crystal, system, functional, remark, IR band intensity per simulation cell (electric field along the surface normal) [km/mol]
Si(110) covered with hydrogen except at the reacting site, "band of the antisymmetric deformation of SiH3 bonded to Ge (2 modes per cell) at the reacting site after the step SiH4(g) → SiH3* + H* (at two bonded surface atoms (bare Ge and bare Ge)), 1.3 nm² supercell", PBEsol, not checked against measurements; the product may have lower forms, 3.2
amorphous SiO2 with 4.1 OH/nm², "band of the O-H stretch of hydrogen-bonded OH bonded to Si (the higher in wavenumber of 2 such; one mode per cell) at the reacting site before the step O-H* + SiH3(NiPr2) → O-SiH3* + HNiPr2, 1.5 nm² supercell", rev-vdW-DF2, "not checked against measurements; one small patch, and a learned potential made the glass", 0.0